Computed values

* Cl-covered AlN(10-10) at a coverage of 13.0 Cl atoms/nm², starting from the clean surface, 0.93 nm² cell: r2SCAN+rVV10 (remark: a rebuilt layer, which a real surface needn't reach; from a provisional projection) initial mean ICOHP of intact Al–N backbonds, surface Al later bonded to 1 added Cl -6.03 eV, avg. ICOHP (Al–N back bonds, intact), after modification, surface Al bound to 1 added Cl -5.54 eV